Calculated properties

| formula | system | theory | remark | log10 of the net rate per site in s⁻¹ at 150 °C, ignoring competing reactions | log10 of the net rate per site in s⁻¹ at 250 °C, ignoring competing reactions | log10 of the net rate per site in s⁻¹ at 350 °C, ignoring competing reactions |
|---|---|---|---|---|---|---|
| amorphous SiO2 with 4.1 OH per nm² | reaction O-H* + RuCp2 → O-Ru(C5H5)* + CpH (RuCp2 = bis(cyclopentadienyl)ruthenium) at a full inhibitor layer of butylphosphonic acid (bound by BuPO3H2 + OH* → PC4H10O3* + H2O; 3.4 per nm²), less one molecule per cell,, 1.45 nm² cell, gas at 10 Pa | transition-state theory on rev-vdW-DF2//r2SCAN+rVV10 | not checked against measurements; an unconfirmed saddle; one patch of a glass that a learned potential made; the separated products may be too high; the slab has a lower form; with estimated vibrations | -19.4 | -15.6 | -13.2 |
| amorphous Si3N4 film surface with NH2 and NH site densities of 4.3 and 4.3 nm⁻², respectively | reaction [C5H7O2]* + Hf(OiPr)4 → OiPr* + [C5H7O2]Hf(OiPr)3 (Hf(OiPr)4 = tetraisopropoxohafnium) at a full inhibitor layer of acetylacetone (enol) (bound by Hacac + NH2* → C5H7O2* + NH3; 3.4 per nm²), less one molecule per cell,, 1.16 nm² slab cell, gas phase at 10 Pa | transition-state theory on optB88-vdW//r2SCAN+rVV10 | not checked against measurements; crowded by its periodic images; its edge-sharing tetrahedra may be unusually reactive; one patch of a glass that a learned potential made; the slab has a lower form; with estimated vibrations | -22.0 | -19.0 | -16.9 |
| amorphous HfO2 surface with an OH density of 6.7 nm⁻² | reaction Ru(tmm)(CO)3 → Ru(tmm)(CO)2* + CO (Ru(tmm)(CO)3 = tricarbonyl(trimethylenemethane)ruthenium) at a full inhibitor layer of (dimethylamino)trimethylsilane (bound by SiMe3(NMe2) + H* → SiC3H9* + C2H7N; 2.5 per nm²), less one molecule per cell,, 1.19 nm² slab cell, gas phase at 10 Pa | transition-state theory on HSE06-D3(BJ)//r2SCAN+rVV10 | not checked against measurements; an unconfirmed saddle; one patch of a glass that a learned potential made; the top may be a constrained point on the way into the layer; with estimated vibrations | -14.0 | -11.4 | -9.6 |
| clean Ru(0001) surface | reaction Ru(dmpd)2 → C14H21Ru* + H* (by C-H scission; Ru(dmpd)2 = bis(2,4-dimethylpentadienyl)ruthenium) at a full inhibitor layer of bis(dimethylamino)dimethylsilane (bound by SiMe2(NMe2)2 → SiC6H17N2* + ½ H2; 1.9 per nm²), less one molecule per cell,, 1.57 nm² slab cell, gas phase at 10 Pa | transition-state theory on optB88-vdW//r2SCAN+rVV10 | not checked against measurements; a higher saddle may lie on the way; a spectator ligand has slipped on or left its metal; an unconfirmed saddle; assumes that the H is carried off; the inhibitors move aside, over an unknown barrier; with estimated vibrations | 4.2 | 4.0 | 3.3 |
| clean W(110) surface | reaction HfCl4 → HfCl3* + Cl* at a full inhibitor layer of methanethiol (bound by MeSH → CH3S* + ½ H2; 8.1 per nm²), less one molecule per cell,, 1.48 nm² slab cell, gas phase at 10 Pa | transition-state theory on r2SCAN+rVV10 | not checked against measurements; a higher saddle may lie on the way; a lower path may exist; a product has no bond to the surface, and might desorb; an unconfirmed saddle; other bonds change too; the inhibitors move aside, over an unknown barrier; the product can fall back, so it assumes a further step that takes 1 s; the reference layer relaxed to a lower form; with estimated vibrations | -6.7 | -8.1 | -9.0 |
| amorphous Al2O3 with 7.2 OH per nm² | reaction [C2H3O2]* + Ru(tmm)(CO)3 → [C2H3O2]Ru(tmm)(CO)2* + CO (Ru(tmm)(CO)3 = tricarbonyl(trimethylenemethane)ruthenium) at a full inhibitor layer of acetic acid (bound by AcOH + OH* → C2H3O2* + H2O; 5.4 per nm²), less one molecule per cell,, 1.11 nm² cell, gas at 10 Pa | transition-state theory on optB88-vdW//r2SCAN+rVV10 | not checked against measurements; an unconfirmed saddle; one patch of a glass that a learned potential made; the reference layer relaxed to a lower form; the slab has a lower form; with estimated vibrations | -15.3 | -12.7 | -10.9 |